Calculated properties

crystal; space group; case; theory; remark; surface formation energy [J/m^2]
ScInZnSe3; P21/m; (001) surface, 9.7 Å film; DFT (r2SCAN); -; 0.41
melilite-type Be2Pr2GeO7; -; (100) face, 3.8 Å thick film; PBEsol+U+SOC; "not the ground state; doubtful: it includes the strain energy of another functional's geometry"; 1.21